- CsAcO2 (space group P63/mmc, no. 194): DFT (PBEsol) isotropic shear modulus μ (Hill approximation) 25.95 GPa, E_Hill 68.51 GPa, elastic stiffness coefficient c11 136.5 GPa, elastic stiffness coefficient c12 54.69 GPa, elastic stiffness coefficient c13 30.21 GPa
- AgIn2AsS2 (space group I-4m2): PET-MAD-S 1.6 (machine-learned potential) isotropic shear modulus μ (Hill approximation) 14.96 GPa, E_Hill 41.09 GPa, elastic stiffness coefficient c11 86.74 GPa, elastic stiffness coefficient c12 30.98 GPa, elastic stiffness coefficient c13 46.66 GPa, elastic stiffness coefficient c33 64.44 GPa
- ordered HgAs1.25P0.75 (space group P1, no. 1): PET-OMat-S (machine-learned potential) isotropic shear modulus μ (Hill approximation) 19.94 GPa, E_Hill 51.82 GPa, maximum phonon frequency at Γ (simulation cell) 344.8 cm⁻¹, mixing energy relative to HgP2 and HgAs2 in the Pna21 structure 25.98 meV per atom, Hill-averaged Poisson ratio 0.300, aggregate compressional wave velocity VP 3.288 km/s
- CuHg2InSe4 (space group Cm, no. 8): r2SCAN meta-GGA isotropic shear modulus μ (Hill approximation) 17.09 GPa, E_Hill 46.19 GPa, Hill-averaged Poisson ratio 0.351, aggregate compressional wave velocity VP 3.286 km/s, aggregate shear-wave velocity VS 1.574 km/s, θD^el 175.8 K
- In2Ga3AlP6 (space group Pmm2): GFN1-xTB (tight binding) isotropic shear modulus μ (Hill approximation) 34.70 GPa, E_Hill 89.67 GPa, Hill-averaged Poisson ratio 0.292, calculated Vickers hardness (empirical relation) 5.240 GPa, aggregate compressional wave velocity VP 5.518 km/s, aggregate shear-wave velocity VS 2.991 km/s
- MgZrGa2 (space group P4/mmm, no. 123): MACE-MPA-0 (machine-learned potential) isotropic shear modulus μ (Hill approximation) 55.97 GPa, E_Hill 137.8 GPa, elastic stiffness coefficient c11 136.0 GPa, elastic stiffness coefficient c12 45.51 GPa, elastic stiffness coefficient c13 63.28 GPa, elastic stiffness coefficient c33 159.9 GPa
- Na5CuSb2 (space group R-3m, no. 166): PET-OMat-S+D3(BJ) (machine-learned potential) isotropic shear modulus μ (Hill approximation) 10.42 GPa, E_Hill 27.50 GPa, elastic stiffness coefficient c11 51.22 GPa, elastic stiffness coefficient c12 21.86 GPa, elastic stiffness coefficient c13 6.53 GPa, elastic stiffness coefficient c33 57.48 GPa
- ordered Sn0.5Ge0.2Si0.3 (space group R3m, no. 160): PET-MAD-S 1.6 (machine-learned potential) isotropic shear modulus μ (Hill approximation) 24.74 GPa, E_Hill 64.04 GPa, elastic stiffness coefficient c11 82.69 GPa, elastic stiffness coefficient c12 33.81 GPa, elastic stiffness coefficient c13 32.48 GPa, elastic stiffness coefficient c33 105.8 GPa
- ordered Ge0.2Si0.8 (space group C2/m, no. 12): r2SCAN meta-GGA isotropic shear modulus μ (Hill approximation) 67.13 GPa, E_Hill 162.1 GPa, Hill-averaged Poisson ratio 0.207, calculated Vickers hardness (empirical relation) 10.14 GPa, aggregate compressional wave velocity VP 7.805 km/s; vs experiment: Ge0.2Si0.8 (alloy, Fd-3m): Young's modulus 141 GPa (polycrystal, n-type, spark plasma sintered, nanoindentation), Poisson's ratio 0.235 (polycrystal, n-type, ball milled and hot pressed), nanoindentation hardness 13.7 GPa (polycrystal, n-type, spark plasma sintered)
- BaAl2AgSi (space group I4mm, no. 107): PET-OMAD-S (machine-learned potential) isotropic shear modulus μ (Hill approximation) 39.54 GPa, E_Hill 97.89 GPa, elastic stiffness coefficient c11 101.7 GPa, elastic stiffness coefficient c12 41.92 GPa, elastic stiffness coefficient c13 43.87 GPa, elastic stiffness coefficient c33 97.28 GPa
- LiZrIrSn (space group F-43m, no. 216): PET-OMAD-S (machine-learned potential) isotropic shear modulus μ (Hill approximation) 61.50 GPa, E_Hill 160.7 GPa, elastic stiffness coefficient c11 185.1 GPa, elastic stiffness coefficient c12 115.5 GPa, elastic stiffness coefficient c44 89.96 GPa, Hill-averaged Poisson ratio 0.307
- YCuSe2 (space group P2/m): PET-OMat-S (machine-learned potential) isotropic shear modulus μ (Hill approximation) 27.84 GPa, E_Hill 70.98 GPa, Hill-averaged Poisson ratio 0.275, aggregate compressional wave velocity VP 4.026 km/s, aggregate shear-wave velocity VS 2.244 km/s, θD^el 260.4 K
- NaBO2 (space group I-42d, no. 122): PET-MAD-S 1.6 (machine-learned potential) isotropic shear modulus μ (Hill approximation) 94.79 GPa, E_Hill 236.9 GPa, elastic stiffness coefficient c11 337.7 GPa, elastic stiffness coefficient c12 74.98 GPa, elastic stiffness coefficient c13 109.5 GPa, elastic stiffness coefficient c33 192.2 GPa
- GaB2P3 (space group P3m1): DFT (PBEsol) isotropic shear modulus μ (Hill approximation) 87.94 GPa, E_Hill 213.3 GPa, elastic stiffness coefficient c11 232.5 GPa, elastic stiffness coefficient c12 52.74 GPa, elastic stiffness coefficient c13 60.17 GPa, elastic stiffness coefficient c33 315.3 GPa
- Ga2Al5As2Sb5 (space group R3m, no. 160): PET-OMat-S (machine-learned potential) isotropic shear modulus μ (Hill approximation) 30.41 GPa, E_Hill 76.19 GPa, elastic stiffness coefficient c11 96.61 GPa, elastic stiffness coefficient c12 31.53 GPa, elastic stiffness coefficient c13 24.79 GPa, elastic stiffness coefficient c33 107.0 GPa
- ordered Mg0.4Hg0.2Zn0.4Se (space group I-4m2, no. 119): PET-MAD-S 1.6+D3(BJ) (machine-learned potential) isotropic shear modulus μ (Hill approximation) 20.25 GPa, E_Hill 54.04 GPa, elastic stiffness coefficient c11 87.18 GPa, elastic stiffness coefficient c12 27.88 GPa, elastic stiffness coefficient c13 46.26 GPa, elastic stiffness coefficient c33 73.32 GPa
- Nb4GaGeC2 (space group P-6m2): PET-OMat-S (machine-learned potential) isotropic shear modulus μ (Hill approximation) 106.2 GPa, E_Hill 267.2 GPa, elastic stiffness coefficient c11 302.9 GPa, elastic stiffness coefficient c12 104.0 GPa, elastic stiffness coefficient c13 139.3 GPa, elastic stiffness coefficient c33 287.5 GPa
- ordered Hg0.2Mg0.8Se0.8Te0.2 (space group Imm2, no. 44): PET-OMAD-S (machine-learned potential) isotropic shear modulus μ (Hill approximation) 12.42 GPa, E_Hill 34.02 GPa, Hill-averaged Poisson ratio 0.370, aggregate compressional wave velocity VP 3.697 km/s, aggregate shear-wave velocity VS 1.681 km/s, θD^el 185.8 K
- Sn3Ge8Si (space group P3m1, no. 156): optB88-vdW isotropic shear modulus μ (Hill approximation) 31.19 GPa, E_Hill 77.13 GPa, elastic stiffness coefficient c11 92.41 GPa, elastic stiffness coefficient c12 33.21 GPa, elastic stiffness coefficient c13 18.40 GPa, elastic stiffness coefficient c33 114.2 GPa
- InGa3Al2Sb6 (space group Cm, no. 8): DFT (PBEsol) isotropic shear modulus μ (Hill approximation) 28.10 GPa, E_Hill 71.09 GPa, maximum phonon frequency at Γ (simulation cell) 313.3 cm⁻¹, mixing energy relative to Ga2AlSb3 and In2AlSb3 in the Cm structure 5.552 meV per atom, Hill-averaged Poisson ratio 0.265, calculated Vickers hardness (empirical relation) 4.243 GPa
- Mn2Fe2Ni (space group I4mm, no. 107): MEAM (force field) isotropic shear modulus μ (Hill approximation) 47.64 GPa, E_Hill 129.8 GPa, elastic stiffness coefficient c11 252.2 GPa, elastic stiffness coefficient c12 84.85 GPa, elastic stiffness coefficient c13 134.8 GPa, elastic stiffness coefficient c33 200.6 GPa
- ordered Hf0.25Zr0.75VN (space group I4mm, no. 107): MACE-MPA-0 (machine-learned potential) isotropic shear modulus μ (Hill approximation) 126.0 GPa, E_Hill 321.0 GPa, elastic stiffness coefficient c11 439.7 GPa, elastic stiffness coefficient c12 136.3 GPa, elastic stiffness coefficient c13 135.9 GPa, elastic stiffness coefficient c33 427.6 GPa
- V2MoCr (space group Fm-3m, no. 225): MACE-MPA-0 (machine-learned potential) isotropic shear modulus μ (Hill approximation) 67.72 GPa, E_Hill 186.1 GPa, elastic stiffness coefficient c11 420.8 GPa, elastic stiffness coefficient c12 159.2 GPa, elastic stiffness coefficient c44 42.15 GPa, Hill-averaged Poisson ratio 0.374
- AlIn3O4 (space group Amm2): SevenNet-l3i5 (machine-learned potential) isotropic shear modulus μ (Hill approximation) 19.20 GPa, E_Hill 52.72 GPa, maximum phonon frequency at Γ (simulation cell) 605.4 cm⁻¹, mixing energy relative to InO and AlO in the I4/mmm structure -54.03 meV per atom, Hill-averaged Poisson ratio 0.373, aggregate compressional wave velocity VP 4.314 km/s